Computed values

compound; symmetry; system; theory; remark; result
Au2Ti; I4/mmm; (001) slab, terminated by Au over Ti; DFT-r2SCAN; -; surface energy 1.83 J/m2
Si2N2O; Cmc21; N on O's site next to a vacancy of O; DFT-HSE06; shallow levels aren't counted; "highest stable charge 2 e; lowest stable charge -2 e"